Simulation summary

orthorhombic Sc2InN (Cmcm), (001) facet, 6.7-Å-thick slab by AM05 (remark: doubtful: it includes the strain energy of another functional's geometry) => specific surface energy 1.2 J/m^2
tetragonal La2Sb (P4/nmm), (101) facet, 8.2-Å-thick slab by rev-vdW-DF2 (remark: doubtful: it includes the strain energy of another functional's geometry) => specific surface energy 1.1 J/m^2